Computed values

A pair made of a Mn dopant on a Ga site and a Sc dopant on a Ga site (MnGa–ScGa) in GaN (gallium nitride) (charge 0, spin 2, about Cs symmetry, nucleus: Mn with 4 N at 1.92 to 2.04 Å, part of the defect and with the most spin) was studied in DD-PBE0 on HSE06 geometries (remark: not checked against measurements), where its manganese-55 quadrupolar coupling constant equals 56.0 MHz.